{"compound": "Mo2GaC MAX phase", "space_group": "P63/mmc", "system": "neutral Ga vacancy, Ga-rich", "method": "r2SCAN", "formation energy [eV]": 1.6}
{"compound": "HgZn2Te3", "space_group": "Cc", "system": "interstitial Co", "method": "the study of a defect in DD-RSH-CAM (with r2SCAN+rVV10's lattice and size correction)", "defect's deepest level by DD-RSH-CAM, from the nearer band edge [eV]": 0.33}
{"compound": "triclinic indium tantalum selenide (In7TaSe20)", "space_group": "P1", "method": "r2SCAN+rVV10", "shear modulus [GPa]": 9, "Young's modulus [GPa]": 22}
{"compound": "orthorhombic scandium gallium aluminum nitride (Sc7GaAl24N32)", "space_group": "Cmm2", "method": "r2SCANh", "calculated band gap [eV]": 4.2}